Calculated properties

Co2Al5 [P63/mmc], In substituting for Al (next to 10 Al and 3 Co), 1 in 20 by PET-OMat-S (machine-learned potential) → substitution energy E_sub 1.02 eV